First-principles data

According to r2SCAN meta-GGA, Ni2AuZn4 (space group I4/mmm) has a volume of 14.3 Å³ per atom.

At the r2SCAN+rVV10 level, intermetallic BaSr3Pt (space group No. 36) shows a volume of 46.7 Å³ per atom.

According to r2SCAN+rVV10, C16H17BrN2O4 (space group No. 2) has a volume of 9.5 Å³ per atom.

At the r2SCAN meta-GGA level, Ba2PbWO6 (barium lead tungsten oxide) (space group No. 12) shows a volume of 16.1 Å³ per atom.